First-principles data

PBEsol run on one Al atom adsorbed on the Rh(111) slab with an applied equibiaxial tensile strain of 1.5% finished: nearest-neighbour distance to Rh at the preferred adsorption site = 2.39 Å, height above the topmost atom of the clean surface at the most stable adsorption site = 1.75 Å, net Bader charge at the lowest-energy adsorption site = 1.25 e, size of the adatom's Hirshfeld spin moment at its lowest-energy binding site = 0.00 Bohr magnetons, hcp-site energy referenced to the fcc site = -0.118 eV